First-principles data

trigonal ScInTe2 (P-3m1), (0001) face / r²SCAN+rVV10 / ionization energy: 4.04 eV
cubic Cs2ZrCl6 (Fm-3m) / r²SCAN+rVV10 / formation energy: -2.40 eV per atom; vs experimental value: formation enthalpy = -1992 kJ/mol (298 K)
trigonal Ni2In2Ga (P-3m1), (0001) face / PET-MAD, on a structure that it relaxed and DFT didn't / adsorption energy of H by a learned potential, which relaxed the structure: -0.28 eV / adsorption energy of CO by a learned potential, which relaxed the structure: -1.12 eV / adsorption energy of H less that of CO by a learned potential, which relaxed the structure: 0.84 eV
rhombohedral CaMo6S8 (R-3), (11-20) face / r²SCAN / work function: 5.28 eV